First-principles data

formula & space group & case & method & net magnetization [μ_B/atom] \\
\hline
trigonal CoCu2Ni3(0001) & P-3m1 & 12.2 Å thick film & r²SCAN & 0.6 \\
monoclinic Co2Cu2Ni3 & Cm & - & BLYP & 0.7 \\
tetragonal InNi8 & I4/mmm & - & LDA & 0.3 \\
rhombohedral CoCu2Pt2 & R3m & - & HSE06 & 0.5 \\